Task: estimate the r2SCAN ΔSCF on r2SCAN+rVV10 geometries result for a surface Hf atom (bonded to 5 F and O, and to O of the adsorbate; 0.8 Å below the adsorbate-free surface's top heavy atom) beside intact adsorbed acetylacetone (enol) on HfO2(-111) (monoclinic, fluorinated, F coverage 18.3 nm⁻²) (coverage 0.76 per nm²) (remark: its lab check passed, but had no case like this; the surface is metastable, as it has a lower form; its calibration, in a metal, may not carry over; a bond of the surface opens; less sure for a transition metal in a compound).
Answer: BE(Hf 4f7/2) relative to E_vac of the surface prior to adsorption (single-line experimental calibration) 25.65 eV